DFT results

compound, system, method, remark, "σ_ion (total, electron impact, 100 eV) [Å²]", "σ_ion (total, electron impact, 200 eV) [Å²]", "σ_ion (total, electron impact, 500 eV) [Å²]", "σ_ion (total, electron impact, 1000 eV) [Å²]"
gaseous BH2(OEt), name: ethoxyborane, binary-encounter-Bethe (BEB) theory on Hartree-Fock orbitals with an ωB97M-V threshold, not checked against measurements, 8.89, 7.21, 4.30, 2.62
gaseous SiMe(OMe)3, name: trimethoxy(methyl)silane, binary-encounter-Bethe (BEB) theory on Hartree-Fock orbitals with an ωB97M-V threshold, not checked against measurements, 17.6, 14.5, 8.75, 5.36
gaseous GeH3(NCO), name: (isocyanato)germane, binary-encounter-Bethe (BEB) theory on Hartree-Fock orbitals with an ωB97M-V threshold, not checked against measurements, 8.01, 6.50, 3.88, 2.37
gaseous AlCl2(NSi2H6), name: dichloro(disilylamido)aluminium, binary-encounter-Bethe (BEB) theory on Hartree-Fock orbitals with an ωB97M-V threshold, not checked against measurements, 17.1, 13.1, 7.43, 4.44
gaseous MnO2, name: manganese dioxide, binary-encounter-Bethe (BEB) theory on Hartree-Fock orbitals with an ωB97M-V threshold, not checked against measurements; its ionization threshold is unsure; Hartree-Fock's electronic state may differ from DFT's, 5.34, 4.88, 3.25, 2.08
gaseous Si(iPr)F3, name: trifluoro(isopropyl)silane, binary-encounter-Bethe (BEB) theory on Hartree-Fock orbitals with an ωB97M-V threshold, not checked against measurements, 12.2, 10.4, 6.48, 4.03
gaseous [AlBr3]2, name: aluminium tribromide dimer, binary-encounter-Bethe (BEB) theory on Hartree-Fock orbitals with an ωB97M-V threshold, not checked against measurements, 25.0, 18.7, 10.4, 6.19
gaseous SiCl3(OH), name: trichloro(hydroxy)silane, binary-encounter-Bethe (BEB) theory on Hartree-Fock orbitals with an ωB97M-V threshold, not checked against measurements, 12.3, 9.80, 5.74, 3.47
gaseous GaO(OH), name: hydroxooxogallium, binary-encounter-Bethe (BEB) theory on Hartree-Fock orbitals with an ωB97M-V threshold, not checked against measurements, 6.38, 5.53, 3.61, 2.32
gaseous H3PO4, name: phosphoric acid, binary-encounter-Bethe (BEB) theory on Hartree-Fock orbitals with an ωB97M-V threshold, not checked against measurements, 8.72, 7.60, 4.79, 2.99
gaseous SnCl4(NHMe2), name: tetrachloro(dimethylamine)tin, binary-encounter-Bethe (BEB) theory on Hartree-Fock orbitals with an ωB97M-V threshold, not checked against measurements, 22.1, 17.2, 9.94, 5.98
gaseous ZnMe(OH), name: hydroxo(methyl)zinc, binary-encounter-Bethe (BEB) theory on Hartree-Fock orbitals with an ωB97M-V threshold, not checked against measurements, 7.45, 6.40, 4.14, 2.65
gaseous TiHCl3, name: trichlorohydridotitanium, binary-encounter-Bethe (BEB) theory on Hartree-Fock orbitals with an ωB97M-V threshold, not checked against measurements; Hartree-Fock's electronic state may differ from DFT's, 11.7, 9.28, 5.42, 3.28
gaseous CF3NO, name: trifluoronitrosomethane, binary-encounter-Bethe (BEB) theory on Hartree-Fock orbitals with an ωB97M-V threshold, not checked against measurements, 6.63, 6.22, 4.17, 2.67
gaseous (SiH2O)3, name: cyclotrisiloxane, binary-encounter-Bethe (BEB) theory on Hartree-Fock orbitals with an ωB97M-V threshold, not checked against measurements, 12.9, 10.5, 6.30, 3.85
gaseous ZnMeF, name: fluoro(methyl)zinc, binary-encounter-Bethe (BEB) theory on Hartree-Fock orbitals with an ωB97M-V threshold, not checked against measurements, 6.35, 5.65, 3.77, 2.45